First-principles data

When a Hf atom (bonded to 4 F, and to 2 N of the surface) of intact adsorbed HfF4 on amorphous Si3N4 with 4.3 NH2 and 4.3 NH per nm² (coverage 0.86 per nm²) is calculated with r²SCAN ΔSCF on r²SCAN+rVV10 geometries (remark: not checked against measurements; one small patch, and a learned potential made the glass; the surface is metastable, as it has a lower form; less sure for a transition metal in a compound), the Hf 4f7/2 XPS peak shift in binding energy, referenced to Hf with 4 bonded F neighbours in HfF$_{4}$ vapour is -4.00 eV, the initial-state term of ΔE$_{B}$(Hf 4f7/2) relative to Hf attached to 4 F in HfF$_{4}$ gas is -2.29 eV and the final-state relaxation contribution to the Hf 4f7/2 chemical shift from hafnium bonded to 4 fluorine atoms in the free HfF$_{4}$ molecule is -1.71 eV.
When *CH$_{3}$CH$_{2}$CH$_{2}$CH$_{3}$ → *CH$_{3}$CH$_{2}$CH$_{2}$CH$_{2}$ + *H over Ir(111) is calculated with r²SCAN+rVV10//rev-vdW-DF2 (remark: not checked against measurements), the reaction energy relative to isolated adsorbed species, without coadsorbate interactions is -0.24 eV.
When C at an interstitial site (C$_{\mathrm{i}}$) in sellaite (MgF$_{2}$) is calculated with HSE06 (remark: a lower state may be missing; the guest may have taken a host atom's site; a further charge may be stable; this method missed its lab check), the lowest thermodynamically stable charge state is -3 e.
We ran rev-vdW-DF2//r²SCAN+rVV10 on the reaction HfCpCl3 → Hf(C5H5)Cl2* + Cl* (HfCpCl3 = trichloro(cyclopentadienyl)hafnium) at a full inhibitor layer of aniline (bound by aniline → C6H6N* + ½ H2; 1.9 per nm²), less one molecule per cell, on clean Ru(0001) (1.57 nm² supercell) (remark: not checked against measurements; an unconfirmed saddle) and found that its energy of the transition state with respect to the separated reactants is -2.24 eV and its shift of the transition-state energy by the inhibitor, inhibited less uninhibited surface, each at its best site is 0.15 eV.
We ran r²SCAN+rVV10 on a Ge atom occupying a P lattice site (Ge$_{\mathrm{P}}$) in zincblende InP and found that its unpaired-electron count n$_{unp}$ at a net charge of 0 is 1, its unpaired-electron count n$_{unp}$ at a net charge of -1 is 0.0 and its m$_{loc}$(Ge), q = 0, PAW-sphere projection is 0.13 Bohr magnetons.
When the aqueous half-reaction [SnF2(OH)2(H2O)2] + 2 H⁺ + 2 e⁻ ⇌ [SnF2(H2O)] + 3 H2O is calculated with PBE0-D3(BJ)/SMD//B3LYP-D4 with 12 explicit outer waters (remark: the method's mean absolute error on like measurements is 0.19 V), the E° vs SHE is 0.28 V.
When the reaction Zr-O + NH3 → Zr-NH2 + H-O of one molecule with one Zr-O bond in glassy ZrO$_{2}$ (one representative bond, d(Zr–O) = 2.05 Å, forming ∠Zr–O–Zr = 98° and 140°, attacked Zr bound to 7 O, leaving O to 3 Zr) is calculated with rev-vdW-DF2 on r²SCAN+rVV10 geometries (remark: barely checked against measurements; a learned potential made the glass; other bonds change too; probably about 0.2 eV too low, to judge by coupled cluster on molecules; the search is unsure in glasses with a metal; includes the molecule's move from another atom, where it may react more easily; the attacked bond doesn't fully break), the transition-state energy above the molecule's lowest state beside the bond is 1.05 eV.
We ran ωB97M-V//r²SCAN+rVV10 on the reaction In* + 3 HCl(g) + pyridine(g) → In vacancy holding 3 H + InCl3(py)(g) (py = pyridine) at a top In atom (originally bonded to 5 O) on bare bixbyite In2O3(111) (1.78 nm² cell) (remark: not checked against measurements; the last uptake includes an O atom's return to its site) and found that its overall reaction energy per atom removed is -2.79 eV.
We ran r²SCAN with semicore states on an O atom (bonded to 2 Ga and 1 Zn at 1.80 to 1.95 Å) in amorphous In-Ga-Zn oxide (In:Ga:Zn = 3:1:1) (defect-free, quenched sample 2) (remark: such values missed their lab check; a learned potential made the glass) and found that its ¹⁷O quadrupole coupling constant (C_Q) is 4.81 MHz.
When a gain peak (mostly the rock of CH3 bonded to N) in the infrared difference spectrum (after less before, reacting groups only, field normal to the surface, 20 cm-1 line width) of the step O-H* + SiMe2(NMe2)2 → O-SiMe2(NMe2)* + HNMe2 on hydroxylated m-HfO$_{2}$($\bar{1}$11) with 2.3 terminal and 2.3 bridging OH groups per nm² (cell area 1.3 nm²) is calculated with r²SCAN+rVV10 (remark: such values missed their lab check in r2SCAN+rVV10; the product may have lower forms), the harmonic vibrational wavenumber ν̃ is 1115 1/cm.
We ran r²SCAN+rVV10 on the etch step (*Ge)2(*GeCl)SiCl + Cl(g) → (*Ge)2SiCl2 + *GeCl• (Cl• breaking the Si-Ge dimer bond, from the Si side; Ge in place of three of the site's Si neighbours) on silicon (100)-(2×1) with a single chlorine on each dimer atom (1.18 nm² surface cell) (remark: this method missed its lab check on barriers; its electronic state is in doubt; other bonds change too; semilocal DFT tends to lower or remove radicals' barriers; the etchant has already bound at the start; the saddle covers only part of the step; the saddle may be that of another motion) and found that its reverse activation energy is 0.66 eV.
When the gas-phase dissociation CpH → C5H5 (SMILES [C]1=CCC=C1) + H (parent molecule: cyclopentadiene) is calculated with ωB97M-V//ωB97X-D3(BJ) (remark: not checked against measurements), the bond cleavage energy at 0 K is 4.96 eV.